Simulation summary

r2SCAN gives full-Heusler Ni2ZrSn a maximum phonon energy of 27 meV.

r2SCAN gives CrB-type YGe [Cmcm] a maximum phonon energy of 27 meV.

r2SCAN gives intermetallic SmZn2 [Imma] a maximum phonon energy of 24 meV.

PBEsol + spin-orbit coupling predicts that NbO-type tungsten mononitride has a maximum phonon energy of 100 meV.

r2SCAN predicts that titanium oxide (Ti3O2) [R-3c] has a maximum phonon energy of 70 meV.

PBEsol + spin-orbit coupling predicts that intermetallic W3Mo [Immm] has a maximum phonon energy of 33 meV.

r2SCAN gives MnP-type palladium monogermanide [Pnma] a maximum phonon energy of 29 meV.

r2SCAN gives LaCuSi [P63/mmc] a maximum phonon energy of 39 meV.

PBEsol + spin-orbit coupling gives zirconium ruthenium antimonide (Zr6RuSb2) [P-62m] a maximum phonon energy of 28 meV.

r2SCAN gives VWMo6 [P4/mmm] a maximum phonon energy of 36 meV.

r2SCAN gives Ta4AlC3 MAX phase a maximum phonon energy of 86 meV.

r2SCAN gives intermetallic SrPdIn2 [Cmcm] a maximum phonon energy of 20 meV.

r2SCAN gives Y8C3NS4 [R-3m] a maximum phonon energy of 64 meV.

r2SCAN predicts that intermetallic La3NiPd2Sn3 [P-62m] has a maximum phonon energy of 24 meV.

r2SCAN gives samarium nickel silicide (SmNi4Si) [Cmmm] a maximum phonon energy of 48 meV.

r2SCAN gives calcium ruthenium arsenide (CaRu2As2) [I4/mmm] a maximum phonon energy of 36 meV.

r2SCAN gives lanthanum iron cobalt carbide (LaFeCoC2) [I-4m2] a maximum phonon energy of 80 meV.

r2SCAN gives intermetallic Ba2PdPtIn4 [Amm2] a maximum phonon energy of 20 meV.

r2SCAN predicts that zirconium gallium oxide (Zr5Ga3O) [P6_3/mcm] has a maximum phonon energy of 49 meV.

PBEsol + spin-orbit coupling gives lithium iridium silicide (Li2IrSi3) [P6_3/mmc] a maximum phonon energy of 68 meV.

r2SCAN gives Zr6ON [R32] a maximum phonon energy of 62 meV.

r2SCAN predicts that barium gallium aluminum germanide (Ba3GaAlGe2) [Imm2] has a maximum phonon energy of 40 meV.

r2SCAN predicts that niobium copper silicide (Nb4CuSi) [P4/mcc] has a maximum phonon energy of 52 meV.

r2SCAN predicts that intermetallic Er2Mg3Ru [P4/mmm] has a maximum phonon energy of 31 meV.